Simulation summary

[r²SCAN] TaHf₃O (space group #221), +4.5% strain applied along the [110] axis: DOS near E_F (about ±0.2 eV) = 0.479 states/eV per atom, total energy per atom referenced to zero strain = 22.86 meV per atom, stress along the uniaxial loading direction (positive for tension) = 9.214 GPa
[HISS+SOC] InIr₂Hf (space group #123): DOS near E_F (about ±0.2 eV) = 0.231 states/eV per atom, avg. Fermi velocity v_F = 7.996 10⁵ m/s
[r2SCAN+D3(BJ)-ATM] Ti3AuN (space group Pm-3m), +3% biaxial strain in the (001) plane, other dimensions held: DOS near E_F (about ±0.2 eV) = 0.626 states/eV per atom, spin polarisation near the Fermi level = 47.82 %, largest local spin magnetic moment μ_spin = 0.322 μ_B, total energy per atom referenced to zero strain = 29.88 meV per atom, mean in-plane stress (negative in compression) = 11.22 GPa
[r2SCAN+D3(BJ)-ATM] Ag2In (space group R3m): DOS near E_F (about ±0.2 eV) = 0.318 states/eV per atom, free-carrier plasma energy averaged over all directions = 8.182 eV, in-plane Drude plasma frequency = 8.122 eV, free-carrier plasma energy in the c direction = 8.300 eV, mean ρ_0 × λ over crystal directions = 9.801 10⁻¹⁶ Ω m², ρλ figure of merit for basal-plane transport = 9.591 10⁻¹⁶ Ω m²
[r²SCAN] Ag₃Au (space group #139), -3% (001) biaxial strain: DOS near E_F (about ±0.2 eV) = 0.246 states/eV per atom, avg. Fermi velocity v_F = 13.62 10⁵ m/s, total energy per atom referenced to zero strain = 10.72 meV per atom, mean in-plane stress (negative in compression) = -3.528 GPa
[optB86b-vdW] GaZnSrGe₂ (space group #119): DOS near E_F (about ±0.2 eV) = 0.300 states/eV per atom
[HISS+SOC] Ta₂VB₂ (space group #127): DOS near E_F (about ±0.2 eV) = 0.224 states/eV per atom
[r2SCAN+D3(BJ)+SOC] ZrMo2VSi4 (space group Pmm2): DOS near E_F (about ±0.2 eV) = 0.565 states/eV per atom
[r2SCAN+SOC] Pt4Pd3Si (space group I4/mmm): DOS near E_F (about ±0.2 eV) = 0.904 states/eV per atom
[MS-PBEl] ordered Ir₂Ge₀.₅Si₀.₅ (space group #123): DOS near E_F (about ±0.2 eV) = 0.845 states/eV per atom
[HISS] InBPSb (space group R3m): DOS near E_F (about ±0.2 eV) = 0.183 states/eV per atom
[MS1] Ti₂HfSi₆ (space group #21): DOS near E_F (about ±0.2 eV) = 0.383 states/eV per atom